DFT results

1. Pt2FeCo (space group Imm2, #44): HSE06 D(E) averaged from about 0.2 eV below to about 0.2 eV above EF 0.418 states/eV per atom, spin polarization near EF -39.01 %, maximum atom-resolved spin moment 3.449 Bohr magnetons
2. ScMo5 (space group C2/m): HSE06 D(E) averaged from about 0.2 eV below to about 0.2 eV above EF 0.546 states/eV per atom
3. PtNi7 (space group P-6m2): BEEF-vdW D(E) averaged from about 0.2 eV below to about 0.2 eV above EF 1.878 states/eV per atom, spin polarization near EF -81.59 %, maximum atom-resolved spin moment 0.693 Bohr magnetons
4. 1T''-NbTe2, -1.5% (100) biaxial strain: BLYP D(E) averaged from about 0.2 eV below to about 0.2 eV above EF 0.451 states/eV per atom